First-principles data

Q: What does r2SCAN give for Be on Ga's site in wurtzite GaN (P63mc) (charge -1, C3v symmetry)?
A: The average distance between the defect Be atom and 4 neighboring N atoms is 1.826 Å and the net μ_spin is 0 μB.